Simulation summary

Within RPBE, Na3Sb [Pmm2] (+2.4% uniaxial strain along [010]) (remark: doubtful) is found to have a density of states within about 0.2 eV of the Fermi level of 0.224 states/eV per atom and a mean Fermi velocity of 6.642 10⁵ m/s.
Within PBEsol, ordered In₀.₂Ga₀.₈P₀.₂Sb₀.₈ [R3m, rhombohedral] (+1% biaxial strain parallel to (101̄0)) is found to have a density of states within about 0.2 eV of the Fermi level of 0.074 states/eV per atom, an energy relative to the unstrained cell of 1.652 meV/atom and a mean in-plane stress, positive in tension of 0.991 GPa.